Computed values

Crystal, System, Method, Remark, Result
B on Si's site with added H near the interface of HfO2/SiO2 on Si0.75Ge0.25(001) strained to Si, "3.1 Å below interface 1 on the Si0.75Ge0.25 side, top SiO2/Si0.75Ge0.25(001) interface", HISS, one site in one model; one charge is only metastable; the same calculation in HSE06 missed its lab check, "E_t − E_v (0/-1), Si0.75Ge0.25 1.21 eV"
O vacancy near the interface of SiO2 on Si0.75Ge0.25(110) strained to Si, "within a-SiO2, 4.7 Å beyond interface 2, first shell of 2 Si", TASK, one site in one model; one charge is only metastable; the same calculation in HSE06 missed its lab check, "E_t − E_v (+2/+1), Si0.75Ge0.25 -0.01 eV; E_t − E_v (+2/0), Si0.75Ge0.25 -1.58 eV; E_t − E_v (+1/0), Si0.75Ge0.25 -3.15 eV"
Si vacancy near the interface of pseudomorphic Si0.75Ge0.25 on Si(001), "distance from interface 1 into Si0.75Ge0.25 = 2.1 Å, 4 bonds to Si", HSE06 hybrid DFT, one site in one model; a nearby site is lower; a lower state of another sort isn't counted; this method missed its lab check, "E_t − E_v (0/-1), Si0.75Ge0.25 0.54 eV; E_C − E_t (0/-1, Si0.75Ge0.25) 0.37 eV; (0/-1) charge transition level above the Si VBM 0.80 eV; energy from the 0/-1 defect level up to the conduction band minimum of silicon 0.32 eV"